Compound	Symmetry	System	Functional	Result
RuNi7Si4	C2/m	(100)-oriented surface, 10.1 Å thin film	GGA-PBEsol	surface energy γ 2.2 J m-2
ZrTiSiGe	P21/m	(010) surface, 5.6 Å film	GGA-PBE	work function φ 3.6 eV
ZrSSe	P3m1	two-dimensional (2D) nanosheet, number of layers: 2	vdW-DF-C09	energy of cleavage 0.5 J m-2
Si3C2Ge	I-4m2	-	GGA-PBEsol	lowest Γ-point phonon frequency excluding acoustic modes (imaginary reported as negative) 113.8 cm-1